beta-MgMoO4 (space group C2/m), holes by r²SCAN + SOC (remark: The holes are so heavy that they may hop rather than move in bands, which the calculation assumes) → Seebeck coefficient at 600 K (doping 1e+18 per cm³) 815 μV/K, Seebeck coefficient at 600 K (doping 1e+19 per cm³) 617 μV/K, Seebeck coefficient at 600 K (doping 1e+20 per cm³) 419 μV/K, Seebeck coefficient at 600 K (doping 1e+21 per cm³) 226 μV/K
ZnTa2O6 (space group Imm2), n-type conduction by HSE06 + SOC → Seebeck coefficient at 600 K (doping 1e+18 per cm³) -695 μV/K, Seebeck coefficient at 600 K (doping 1e+19 per cm³) -498 μV/K, Seebeck coefficient at 600 K (doping 1e+20 per cm³) -303 μV/K, Seebeck coefficient at 600 K (doping 1e+21 per cm³) -118 μV/K
double perovskite La2MgPtO6, hole-type charge carriers by r²SCAN + SOC → Seebeck coefficient at 600 K (doping 1e+18 per cm³) 712 μV/K, Seebeck coefficient at 600 K (doping 1e+19 per cm³) 514 μV/K, Seebeck coefficient at 600 K (doping 1e+20 per cm³) 318 μV/K, Seebeck coefficient at 600 K (doping 1e+21 per cm³) 139 μV/K
SrCa2Te3 (space group P-3m1), electrons by HSE06 + SOC → Seebeck coefficient at 600 K (doping 1e+18 per cm³) -567 μV/K, Seebeck coefficient at 600 K (doping 1e+19 per cm³) -370 μV/K, Seebeck coefficient at 600 K (doping 1e+20 per cm³) -183 μV/K, Seebeck coefficient at 600 K (doping 1e+21 per cm³) -55 μV/K
LiYW2O8 (space group P2/c), n-type conduction by r²SCAN + SOC (remark: The electrons are so heavy that they may hop rather than move in bands, which the calculation assumes) → Seebeck coefficient at 600 K (doping 1e+18 per cm³) -789 μV/K, Seebeck coefficient at 600 K (doping 1e+19 per cm³) -590 μV/K, Seebeck coefficient at 600 K (doping 1e+20 per cm³) -392 μV/K, Seebeck coefficient at 600 K (doping 1e+21 per cm³) -194 μV/K
ZrSeS (space group P3m1), hole-type charge carriers by r²SCAN + SOC (remark: The undoped crystal's own electrons and holes change the coefficient by 10 μV/K or more up to 10¹⁹ per cm³ at 900 K, and the second set's often at heavier doping and lower temperature too. Those values hang on the gap, and on giving electrons and holes the same relaxation time. r2SCAN usually makes a gap too narrow. HSE06 gives these bands a gap of 1.19 eV) → Seebeck coefficient at 600 K (doping 1e+18 per cm³) 607 μV/K, Seebeck coefficient at 600 K (doping 1e+19 per cm³) 414 μV/K, Seebeck coefficient at 600 K (doping 1e+20 per cm³) 229 μV/K, Seebeck coefficient at 600 K (doping 1e+21 per cm³) 84 μV/K
SrCaZnAs2 (space group Cmc21), holes by HSE06 + SOC → Seebeck coefficient at 600 K (doping 1e+18 per cm³) 520 μV/K, Seebeck coefficient at 600 K (doping 1e+19 per cm³) 327 μV/K, Seebeck coefficient at 600 K (doping 1e+20 per cm³) 162 μV/K, Seebeck coefficient at 600 K (doping 1e+21 per cm³) 64 μV/K
xenotime-type DyAsO4, n-type conduction by r²SCAN + SOC → Seebeck coefficient at 600 K (doping 1e+18 per cm³) -484 μV/K, Seebeck coefficient at 600 K (doping 1e+19 per cm³) -289 μV/K, Seebeck coefficient at 600 K (doping 1e+20 per cm³) -118 μV/K